Calculated properties

Calculations on a Fe_Y center in C-type Y2O3 (charge +1, spin 2, on the Y site with 6 O at a mean 2.28 Å, about Ci symmetry, nucleus: O with 1 Fe at 1.94 Å and 3 Y at 2.39 to 2.42 Å, 1.94 Å from the atom with the most spin, mean of 2 alike) with DD-PBE0 on HSE06 geometries yield an isotropic ¹⁷O hyperfine coupling a of -4.55 MHz, an axial ¹⁷O hyperfine coupling b (A∥ = a + 2b) of 3.86 MHz, a quadrupole coupling eQVzz/h of ¹⁷O of -5.83 MHz and a net spin on the atom (in its Voronoi cell) of -0.008 electrons.
With PBEsol on HSE06 geometries, we obtain for the C_O–V_O complex in o-HfO2 in Pca21 (charge +3, spin 1/2, on the O site with 3 Hf at a mean 2.10 Å and the O site with 4 Hf at a mean 2.18 Å, about C1 symmetry, nucleus: O with 3 Hf at 2.03 to 2.14 Å, 2.66 Å from the atom with the most spin) (remark: the electron may be partly the host's own) an isotropic ¹⁷O hyperfine coupling a of -12.8 MHz, an axial ¹⁷O hyperfine coupling b (A∥ = a + 2b) of -5.56 MHz, a quadrupole coupling eQVzz/h of ¹⁷O of 1.71 MHz and a net spin on the atom (in its Voronoi cell) of 0.042 electrons.